Calculated properties

| formula | symmetry | system | theory | remark | result | observed |
|---|---|---|---|---|---|---|
| HfO2 | P-3m1, No. 164 | two-dimensional crystal, 2 layers | PBE+D3(BJ) | - | theoretical band gap 4.76 eV | bulk HfO2 (monoclinic, P21/c): band gap = 5.7 eV |
| α-quartz GeO2 | P3221 | neutral Ge vacancy, 27-atom cell | DFT-PBEsol | - | mean outward shift of the defect site's first shell of neighbours -0.224 Å; largest shift of a host atom 0.647 Å | - |
| Ge3Si | P3m1 | neutral Ge vacancy (site 6 of 6), 32-atom cell | DFT (LDA) | - | theoretical gap between filled and empty levels 0.000 eV | - |
| KCl | - | - | LAK | - | theoretical widest gap near the Fermi level 5.679 eV; theoretical gap between filled and empty levels 5.679 eV | band gap = 8.4 eV (direct) |
| In2CO | R3m, No. 160 | (11-20) face, 9.2 Å film | DFT-PBE | - | density of states within about 0.2 eV of the Fermi level 0.208 states/eV per atom | - |
| ZrTaC2 | R-3m | (11-20) surface, 6.4 Å film | DFT-PBEsol | - | density of states within about 0.2 eV of the Fermi level 0.443 states/eV per atom | - |
| HT-clinoenstatite MgSiO3 | - | (001) face, 9.8 Å film | DFT (LDA) | doubtful: it includes the strain energy of another functional's geometry | surface energy 1.31 J/m² | - |
| diamond (C) | - | neutral C_i center, 32-atom cell, from the pure elements | MEAM (force field) | - | defect formation energy 6.59 eV | - |
| Fe2AlGaF10 | C2/m, No. 12 | - | PBE+D2 | - | net moment 0.57 μB per atom | - |
| HfZr3O8 | P-4m2 | neutral O vacancy (site 4 of 4), 48-atom cell, from the pure elements | revPBE | doubtful: it includes the strain energy of another functional's geometry | defect formation energy 5.45 eV | - |
| MgAl2H8 | P-3m1, No. 164 | two-dimensional crystal, 2 layers | DFT-HSE06 | - | electron affinity 2.75 eV | - |
| ScSb3Se2Te4 | - | Ti_Sb center (site 2 of 3) in a sheet, 1 in 6 | DFT-HSE06 | doubtful | theoretical widest gap near the Fermi level 1.174 eV | - |